- ZnSi₅ (No. 65): HSE06 (remark: doubtful: it includes the strain energy of another functional's geometry) formation energy 0.61 eV per atom
- Lu3Rh2Pt (P4/mmm): MS-PBEl theoretical band gap 0.00 eV
- CsCdIrCl₆ (No. 149): LDA (remark: doubtful: it includes the strain energy of another functional's geometry) formation energy -1.24 eV per atom
- AlBN₂ (No. 156), -0.75% biaxial strain in the (0001) plane: PBEsol lattice constant a 2.830 Å, lattice constant c 4.678 Å, density 3.369 g/cm³, mean distance to the nearest neighbour 1.637 Å, shortest distance from B to its first shell of neighbours 1.519 Å, longest distance from B to its first shell of neighbours 1.519 Å